Simulation summary

| Compound | Symmetry | System | Theory | Remark | Result |
|---|---|---|---|---|---|
| TiSe2 | P21/c | - | DFT-PBEsol | - | Γ-point frequency of the computational cell's topmost phonon branch 287.1 cm-1 |
| Mn3Si | #221 | - | hybrid DFT (HSE06) | doubtful | wavenumber of the lowest-lying optical phonon at the Brillouin zone centre (negative if imaginary) 171.0 cm-1 |
| orthorhombic MoB | - | (010) biaxial strain, ε = +1% | DFT-PBEsol | - | wavenumber of the lowest-lying optical phonon at the Brillouin zone centre (negative if imaginary) 201.3 cm-1 |
| Hf3Te2SeH3I3 | #8 | - | rVV10 | - | orientationally averaged effective hole mass (harmonic average) 0.662 m_e; polycrystalline shear modulus in the Voigt-Reuss-Hill approximation 21.09 GPa; Young's modulus E in the Hill approximation 53.41 GPa; Γ-point frequency of the computational cell's topmost phonon branch 970.5 cm-1; HfTeHI–HfSeHI mixing energy (R3m endmembers as reference) 1.260 meV/atom; Poisson's ratio from the Hill-averaged bulk and shear moduli 0.266 |
| Au2ZnCaBa | #119 | - | DFT (r2SCAN) | - | volumetric mass density 8.015 g/cm3; mean NN distance 3.020 angstrom; unit cell dimension a 4.445 angstrom; c 13.35 angstrom; average of the 8 shortest interatomic distances from the Zn site 3.029 angstrom |
| paramontroseite VO2 | - | - | PBEsol+U | - | density of states within about 0.4 eV of the Fermi energy 0.112 states/eV per atom; spin polarization around the Fermi energy 99.97 %; largest atomic spin magnetic moment 1.086 μB |
| GaMg3N | #221 | - | SevenNet-l3i5 (machine-learned potential) | - | formation enthalpy -0.4 eV/atom |
| Ag2Y3Sc | #123 | - | DFT (r2SCAN) | - | density of states within about 0.2 eV of the Fermi energy 0.950 states/eV per atom; direction-averaged Drude plasma frequency 3.189 eV; Drude ħω_p (ab-plane component) 3.668 eV; ⟨ρλ⟩ (orientational average) 16.88 10⁻¹⁶ Ω m²; ρ0λ within the basal plane 13.00 10⁻¹⁶ Ω m²; ρλ figure of merit for c-axis transport 41.85 10⁻¹⁶ Ω m² |